Calculated properties

With LDA, we obtain for neutral interstitial boron in tetragonal tungsten silicide (27-atom simulation cell) a density of states within about 0.4 eV of the Fermi level of 0.224 states/eV per atom.
Calculations on a vanadium-for-titanium substitution in Al4 Cu1 Ti1 in P4/nmm, no. 129 (substituted fraction x = 1/4) with PBE yield a density of states within about 0.4 eV of the Fermi level of 0.667 states/eV per atom, a net spin moment of the cell of 0.003 μB and a largest spin moment on one atom of 0.005 μB.
Calculations on a neutral vacancy on the silicon sublattice (site 2 of 4) in C1 Si4 in C2/m, no. 12 (30-atom simulation cell) with revPBE yield a density of states within about 0.4 eV of the Fermi level of 0.119 states/eV per atom.
Calculations on TiC in P63/mmc with PBEsol yield a density of states within about 0.4 eV of the Fermi level of 0.135 states/eV per atom.
With LAK, we obtain for a neutral vacancy on the aluminum sublattice (next to 8 Al and 4 Ti) in Al6 Ta1 Ti1 in P4/mmm, no. 123 (32-atom simulation cell) a density of states within about 0.4 eV of the Fermi level of 0.378 states/eV per atom.
With PBE+rVV10L, we obtain for a free-standing 2D crystal of Nb1 Se6 Sn2 a density of states within about 0.4 eV of the Fermi level of 0.315 states/eV per atom.
With r²SCAN, we obtain for O4 Ru1 W1 in Cmmm, no. 65 a density of states within about 0.4 eV of the Fermi level of 0.421 states/eV per atom.
With PBEsol, we obtain for an aluminum-for-silicon substitution (8-fold site) in Ge1 Ru5 Si4 in R-3m, no. 166 (25% Al doping) a density of states within about 0.4 eV of the Fermi level of 0.209 states/eV per atom.